Computed values

When an O vacancy with one H 2.4 Å away (charge 0; as H on metal; the missing O was bonded to 1 Ga and 2 Zn; the metals nearest to the vacant site are Zn at 1.6 Å, Ga at 1.8 Å, Ga at 2.7 Å, Zn at 2.9 Å and Zn at 3.4 Å) in amorphous indium gallium zinc oxide with an atomic ratio of In:Ga:Zn = 1:3:6 is calculated with LAK on r²SCAN geometries (remark: not checked against measurements; a learned potential made the glass; this form is never the stable one in HSE06), the RMS field spread σB of the whole In, Ga and H EPR hyperfine pattern about its center of gravity is 42.1 mT, the second-moment width √M2 of the full In, Ga and H ESR hyperfine envelope omitting the nucleus with the largest share of M2 is 8.2 mT and the fractional spin participation ratio in a supercell of approximately 150 atoms is 0.059.